Computed values

1. amorphous indium gallium zinc oxide with an atomic ratio of In:Ga:Zn = 1:1:4, O atom (of a hydroxyl; neighbours Zn at 1.99 Å (which has 4 O), In at 2.17 Å (6 O), Ga at 2.27 Å (5 O); H at 0.982 Å; 0.98 Å from the defect) at interstitial H (charge +1; as a hydroxyl; nearest metals Zn at 2.3 Å, Ga at 2.6 Å, Ga at 2.7 Å, In at 2.9 Å and Zn at 2.9 Å): r2SCAN with a full core hole (remark: such values missed their lab check; a learned potential made the glass) oxygen K-edge absorption threshold shift ΔE relative to the same atom in the absence of the defect 1.55 eV, centre-of-gravity shift of the O K-edge absorption spectrum with respect to the same atom in the defect-free cell 1.04 eV
2. amorphous indium gallium zinc oxide with an atomic ratio of In:Ga:Zn = 2:1:3, O atom (of a hydroxyl; neighbours Ga at 1.90 Å (which has 4 O), In at 2.61 Å (6 O); H at 0.984 Å; 0.98 Å from the defect) at interstitial H (charge +1; as a hydroxyl; nearest metals Ga at 2.4 Å, In at 2.6 Å, In at 2.7 Å, In at 2.8 Å and In at 3.1 Å): LAK with a full core hole on r2SCAN geometries (remark: such values missed their lab check; a learned potential made the glass) oxygen K-edge absorption threshold shift ΔE relative to the same atom in the absence of the defect 1.91 eV, centre-of-gravity shift of the O K-edge absorption spectrum with respect to the same atom in the defect-free cell 1.07 eV
3. InGaZnO4 (amorphous, quench rate = 3 K/ps), O atom (neighbours Ga at 1.87 Å (which has 4 O), Zn at 2.09 Å (4 O), In at 2.15 Å (5 O), In at 2.27 Å (6 O); 2.25 Å from the defect) at an O vacancy (charge +2; the missing O was bonded to 2 In, 1 Ga and 1 Zn; nearest metals In at 2.0 Å, Zn at 2.1 Å, Ga at 2.3 Å, In at 2.8 Å and In at 2.8 Å): r2SCAN with a full core hole (remark: such values missed their lab check; a learned potential made the glass; includes a lasting rearrangement of the glass) oxygen K-edge absorption threshold shift ΔE relative to the same atom in the absence of the defect 0.41 eV, centre-of-gravity shift of the O K-edge absorption spectrum with respect to the same atom in the defect-free cell -0.21 eV
4. amorphous oxide of Ga and Zn in the atomic ratio 2:1, O atom (neighbours Ga at 1.80 Å (which has 4 O), Ga at 1.81 Å (4 O), Zn at 1.94 Å (4 O); 2.79 Å from the defect) at an O vacancy (charge +2; the missing O was bonded to 2 Ga and 1 Zn; nearest metals Zn at 2.2 Å, Ga at 2.7 Å, Ga at 3.3 Å, Ga at 3.5 Å and Zn at 3.5 Å): r2SCAN with a full core hole (remark: such values missed their lab check; a learned potential made the glass) oxygen K-edge absorption threshold shift ΔE relative to the same atom in the absence of the defect -0.14 eV, centre-of-gravity shift of the O K-edge absorption spectrum with respect to the same atom in the defect-free cell 0.05 eV